Simulation summary

compound & case & method & remark & result \\
\hline
clean α-quartz SiO2(0001) with its dangling bonds closed by Si-O-Si linkages & reaction H2 → H* + H* (dissociative adsorption), 1.44 nm² supercell & transition-state theory on HSE06-D3(BJ)//r2SCAN+rVV10 with a ωB97M-V cluster correction & r2SCAN+rVV10 missed its lab check on barriers; another bond may react more easily; may be largely strain & log10 of the rate of crossing the barrier in s⁻¹ (from the gas at 1 Torr, per free site, 100 °C) -41.0; log10 of the rate of crossing the barrier in s⁻¹ (from the gas at 1 Torr, per free site, 200 °C) -31.5; log10 of the rate of crossing the barrier in s⁻¹ (from the gas at 1 Torr, per free site, 300 °C) -25.3; log10 of the rate of crossing the barrier in s⁻¹ (from the gas at 1 Torr, per free site, 400 °C) -20.9 \\
Ge(111) with a monolayer of H (one on each outermost Ge atom) & etch step (*Ge)GeF3 + HF(g) → *GeH + GeF4(g) (HF breaking the last Ge-Ge back bond), 1.25 nm² surface cell & transition-state theory on RPBE//r2SCAN+rVV10 & r2SCAN+rVV10 missed its lab check on barriers & log10 of the rate of crossing the barrier in s⁻¹ (from the gas at 1 Torr, per free site, 25 °C) -30.4; log10 of the rate of crossing the barrier in s⁻¹ (from the gas at 1 Torr, per free site, 250 °C) -16.2; log10 of the rate of crossing the barrier in s⁻¹ (from the gas at 1 Torr, per free site, 600 °C) -8.6 \\
(111)-oriented Si with 100% of its top-layer atoms carrying one OH apiece & etch step (*Si)3Si(OH) + HF(g) → (*Si)2SiF(OH) + *SiH (HF breaking the Si-Si back bond), 1.15 nm² surface cell & transition-state theory on r2SCAN+rVV10 & this method missed its lab check on barriers & log10 of the rate of crossing the barrier in s⁻¹ (from the gas at 1 Torr, per free site, 250 °C) -5.9; log10 of the rate of crossing the barrier in s⁻¹ (from the gas at 1 Torr, per free site, 600 °C) -2.4; log10 of the rate constant of crossing the barrier in s⁻¹ (from the adsorbed state, 25 °C) -14.8; log10 of the rate constant of crossing the barrier in s⁻¹ (from the adsorbed state, 250 °C) -2.9; log10 of the rate constant of crossing the barrier in s⁻¹ (from the adsorbed state, 600 °C) 3.5 \\